Calculated properties

Q: What does PBEsol give for wurtzite AlN alloyed with Lu at 16.7% of the cation sites (stress-free, Al$_{40}$Lu$_{8}$N$_{48}$ SQS supercell, one configuration)?
A: The static permittivity perpendicular to c (at fixed strain) is 9.11 and the static permittivity along c (at fixed strain) is 11.38.

Q: What does r2SCAN+rVV10 give for the tetragonal polymorph of Hf$_{0.5}$Zr$_{0.5}$O$_{2}$ (P42/nmc) with germanium replacing 25% of the host cations (stress-free, Hf$_{12}$Zr$_{12}$Ge$_{8}$O$_{64}$ SQS supercell, one configuration) (remark: the tetragonal cell is distorted, and is tetragonal only on average; the cell is held, and may deform if free)?
A: The mean Born effective charge of Ge is 4.17 e, the mean Born effective charge of Hf is 5.17 e, the mean Born effective charge of Zr is 5.30 e and the mean Born effective charge of O is -2.49 e.

Task: estimate the r2SCAN+rVV10 result for P42/nmc tetragonal ZrO$_{2}$ containing 6.25% aluminum and 6.25% vanadium on the metal sites (stress-free, Zr$_{28}$Al$_{2}$V$_{2}$O$_{64}$ SQS supercell, one configuration) (remark: not checked against measurements; the tetragonal cell is distorted, and is tetragonal only on average).
Answer: shortest edge of the pseudocubic cell 5.065 Å, middle edge of the pseudocubic cell 5.077 Å and longest edge of the pseudocubic cell 5.213 Å

Task: estimate the PW6B95-D3(BJ)//ωB97X-D3(BJ) result for the gas-phase silylation Ir(C2H4)2Cp + SiH4 → Ir(C2H4)2(SiH3) + CpH (remark: not checked against measurements).
Answer: transition-state enthalpy at 298 K (relative to the separated reactants, singlet path, step 1 of 2) 100.2 kJ/mol

Q: What does ωB97X-D3(BJ) give for the transition state of the gas-phase ligand exchange Si(CH3)3(N(CH3)2) + AlH3 → SiH(CH3)3 + AlH2(N(CH3)2) (singlet-state reaction)?
A: The magnitude of the imaginary frequency is 127 cm-1, the Si-Al distance (additional bond between the two reactants) is 2.76 Å, the Si-Al Mayer bond order (additional bond between the two reactants) is 0.21 and the total Hirshfeld charge on the first reactant's atoms is 0.04 e.

Task: estimate the RPBE on rescaled PBEsol geometries result for a free-standing 1.2 nm thick (111) film of Co (Fm-3m) (6 atomic layers) (remark: this method missed its lab check on elements' work functions).
Answer: work function 4.80 eV

Q: What does PBEsol give for charge-compensated Lu-doped tetragonal ZrO$_{2}$ (P42/nmc) with Lu on 6.25% of cation sites and vacancies on 1.56% of O sites (ε$_{xx}$ = ε$_{yy}$ = +2% referred to the polar phase's (111) plane, this phase's own lowest-energy orientation, one SQS realization, Zr$_{30}$Lu$_{2}$O$_{63}$) (remark: not checked against measurements; the tetragonal cell is distorted, and is tetragonal only on average)?
A: The mean optical permittivity is 5.42.

Q: What does RPBE//rev-vdW-DF2 give for HI* + O* → OH* + I* on CoAl (110), mixed Al–Co terminated surface (remark: no saddle was found on the path)?
A: The energy of the proposed path's top above the separately adsorbed reactants is 0.14 eV.

Task: estimate the rev-vdW-DF2 result for HCN(ads) on NbSi$_{2}$(10$\bar{1}$2) with Si termination.
Answer: zero-point energy change on adsorption 0.09 eV, net Bader charge on the adsorbate -2.19 e, work function change on adsorption (one adsorbate per 1.53 nm²) -0.16 eV and highest harmonic wavenumber of the adsorbate 3009 cm-1

Task: estimate the DLPNO-CCSD(T)/CBS//B3LYP-D4 plus ωB97M-V/SMD solvation with no outer waters result for C$_{2}$H$_{4}$NO$_{2}$⁻ binding to [Zn(C$_{2}$H$_{4}$NO$_{2}$)(H$_{2}$O)$_{4}$]⁺ in water to give [Zn(C$_{2}$H$_{4}$NO$_{2}$)$_{2}$(H$_{2}$O)$_{2}$] with release of 2 H$_{2}$O (ligand, in any protonation state: glycinate) (remark: the same calculation in ωB97M-V/SMD missed its lab check; the method's mean absolute error on like measurements is 9.5 log units).
Answer: log10 of the binding constant at 25 °C 11.7

Task: estimate the HSE06 result for Pt adsorbed on free-standing single-layer 2H-MoS$_{2}$ (remark: such sites, shapes and spins missed their lab check).
Answer: net spin moment (charge +1) 1 μB, distance from the Pt atom to its nearest neighbour, S (charge +1) 2.31 Å, height of the Pt atom above the sheet's outer atomic plane (charge +1) 1.26 Å, Bader charge of the Pt atom (charge +1) 0.16 e, net spin moment (charge 0) 0.0 μB and distance from the Pt atom to its nearest neighbour, S (charge 0) 2.29 Å

Task: estimate the ωB97M-V//PBE0-D3(BJ) result for the gas-phase reaction Ga(Me-amd)3 → Ga(Me-amd)2 + Me-amd (Me-amd: N,N'-dimethylacetamidinato) (remark: not checked against measurements).
Answer: bond dissociation enthalpy at 298 K 357.1 kJ/mol, Gibbs energy of reaction at 298 K and 1 bar 298 kJ/mol, Gibbs energy of reaction at 500 K and 1 bar 255 kJ/mol and Gibbs energy of reaction at 700 K and 1 bar 211 kJ/mol